First-principles data

Q: What does DFT-PBEsol give for Ga₈Al₃ (C2/m, No. 12)?
A: The formation energy from the elements is 0.02 eV per atom.

Q: What does PET-OMat-S (machine-learned potential) give for ZnHfN₂ (P3m1, No. 156)?
A: The formation energy from the elements is -1.05 eV per atom.

Task: estimate the TM result for In2Al5GaTe3SeS4 (Cm) (remark: doubtful: it includes the strain energy of another functional's geometry).
Answer: formation energy from the elements -0.50 eV per atom

Q: What does PET-OMAD-S (machine-learned potential) give for ordered Sn₀.₆Si₀.₂Ge₀.₂ (R3m, No. 160)?
A: The formation energy from the elements is 0.08 eV per atom.

Q: What does DFT-PBEsol give for BeCd₂HgTe₄ (I4̄2m, No. 121)?
A: The formation energy from the elements is -0.30 eV per atom.

Task: estimate the rev-vdW-DF2 result for Nb₄VIr₅ (P4/mmm, No. 123) (remark: doubtful: it includes the strain energy of another functional's geometry).
Answer: formation energy from the elements -0.51 eV per atom

Q: What does DFT-HSE06 give for Ba₃SrCa₂ (P4/mmm, No. 123) (remark: doubtful: it includes the strain energy of another functional's geometry)?
A: The formation energy from the elements is 0.02 eV per atom.

Task: estimate the DFT-r2SCAN result for Mg₂Zn₃S₃O₂ (P1, No. 1).
Answer: formation energy from the elements -1.57 eV per atom

Q: What does DFT-PBEsol give for LuCu₂O₄ (I4₁/a, No. 88)?
A: The formation energy from the elements is -1.74 eV per atom.

Task: estimate the DFT-HSE06 result for ordered Cd₀.₈Zn₀.₂Se₀.₄S₀.₆ (P1, No. 1).
Answer: formation energy from the elements -0.77 eV per atom

Q: What does BEEF-vdW give for Na₃FeSiCO₇ (P2₁/m, No. 11) (remark: not the ground state; doubtful: it includes the strain energy of another functional's geometry)?
A: The formation energy from the elements is -1.96 eV per atom.

Q: What does DFT-PBEsol give for ScAgTe₂ (P4̄2₁m, No. 113)?
A: The formation energy from the elements is -0.78 eV per atom.

Q: What does DFT-PBEsol give for Ti₆Pb₂O (P3̄m1, No. 164)?
A: The formation energy from the elements is -0.76 eV per atom.

Task: estimate the DFT-r2SCAN result for Fe₄B₃ (C2/c, No. 15) (remark: doubtful: it includes the strain energy of another functional's geometry).
Answer: formation energy from the elements -0.20 eV per atom

Q: What does r²SCAN+SOC give for Au₅Cu₂ (C2/c, No. 15) (remark: doubtful: it includes the strain energy of another functional's geometry)?
A: The formation energy from the elements is -0.02 eV per atom.

Task: estimate the DFT-PBEsol result for ZrTi2Co6P6 (Fmmm) (remark: doubtful: it relaxed to a cell whose proportions differ from the given one's by over 8%).
Answer: formation energy from the elements -0.93 eV per atom

Q: What does DFT-HSE06 give for AuInSn (P4₂/mmc, No. 131)?
A: The formation energy from the elements is -0.18 eV per atom.

Task: estimate the optB88-vdW result for Zr₃Pd₂Al (P4/mmm, No. 123) (remark: doubtful: it includes the strain energy of another functional's geometry).
Answer: formation energy from the elements -0.56 eV per atom

Q: What does vdW-DF2 give for CeAgSi₂ (Cmcm, No. 63) (remark: doubtful: it includes the strain energy of another functional's geometry)?
A: The formation energy from the elements is -0.20 eV per atom.

Q: What does optPBE-vdW give for Co₂Os₂Ga (Cm, No. 8)?
A: The formation energy from the elements is 0.08 eV per atom.

Task: estimate the PBEsol+D3 result for ordered In₀.₂₅Al₀.₇₅P₀.₅Sb₀.₅ (R3m, No. 160) (remark: doubtful: it includes the strain energy of another functional's geometry).
Answer: formation energy from the elements -0.22 eV per atom

Q: What does HSE06+D3(BJ) give for a free-standing 2D crystal of HfZrTiTe₆ (Cm, No. 8) (thickness 1 layer) (remark: doubtful: it includes the strain energy of another functional's geometry)?
A: The formation energy from the elements is -0.72 eV per atom.

Q: What does PET-OMat-S (machine-learned potential) give for La₆RhCo₂ (P3̄1m, No. 162)?
A: The formation energy from the elements is -0.24 eV per atom.

Task: estimate the DFT (LDA) result for Cu2SiSe2S (Cmc21) (remark: doubtful: it includes the strain energy of another functional's geometry).
Answer: formation energy from the elements -0.28 eV per atom